Compound, Symmetry, System, Method, Remark, Result
monoclinic magnesium hafnium zirconium nitride (Mg2HfZrN4), P2/m, at 300 K, DFT (r2SCAN), -, lattice thermal conductivity along the a axis 9.6 W/mK; phonon thermal conductivity along b 15 W/mK; κL along c 13 W/mK
tetragonal zinc manganese telluride (ZnMnTe2), P-4m2, -, r2SCAN+rVV10, -, vib. free energy (50 K) 22 meV atom⁻¹; vib. free energy (100 K) 15 meV atom⁻¹; vib. free energy (200 K) -11 meV atom⁻¹; vib. free energy (298 K) -49 meV atom⁻¹; vib. free energy (600 K) -210 meV atom⁻¹; vib. free energy (1000 K) -483 meV atom⁻¹
tetragonal silver copper indium selenide (AgCuIn2Se4), I-4, -, r2SCAN+rVV10, -, vib. free energy (50 K) 23 meV atom⁻¹; vib. free energy (100 K) 16 meV atom⁻¹; vib. free energy (200 K) -11 meV atom⁻¹; vib. free energy (298 K) -49 meV atom⁻¹; vib. free energy (600 K) -209 meV atom⁻¹; vib. free energy (1000 K) -481 meV atom⁻¹
tetragonal ScSnO2F, P4mm, -, DFT (r2SCAN), signs depend on the cell's orientation, piezoelectric modulus e15 0.12 C/m²; piezoelectric modulus e31 0.30 C/m²; piezoelectric modulus e33 -0.81 C/m²